{"compound": "a-InGaZnO4", "system": "Zn atom (neighbours O at 1.93, 1.96 and 1.98 Å; H at 1.80 Å; nearest metal Zn at 2.71 Å; 1.8 Å from the defect) at an O vacancy holding one H (charge +1; as H on metal; the missing O was bonded to 1 In, 1 Ga and 2 Zn; nearest metals Zn at 2.1 Å, Ga at 2.1 Å, In at 2.1 Å, Zn at 2.3 Å and Zn at 3.3 Å)", "method": "LAK ΔSCF on r2SCAN geometries", "remark": "not checked against measurements; a learned potential made the glass; without the cell's charged background, about 0.2 eV higher per unit of positive charge", "XPS chemical shift ΔE_b of the Zn 2p level relative to its mean in the defect-free film [eV]": 0.07}
{"compound": "amorphous oxide of In and Zn in the atomic ratio 1:3", "system": "Zn atom (neighbours O at 1.97, 2.02 and 2.07 Å; H at 1.66 Å; nearest metal Zn at 2.60 Å; 1.66 Å from the defect) at interstitial H (charge -1; as H on metal; nearest metals Zn at 1.7 Å, Zn at 1.7 Å, Zn at 2.9 Å, In at 2.9 Å and Zn at 3.1 Å)", "method": "HSE06 ΔSCF on r2SCAN geometries", "remark": "not checked against measurements; a learned potential made the glass; usually not the lowest form at this charge; without the cell's charged background, about 0.2 eV higher per unit of positive charge", "XPS chemical shift ΔE_b of the Zn 2p level relative to its mean in the defect-free film [eV]": 0.27}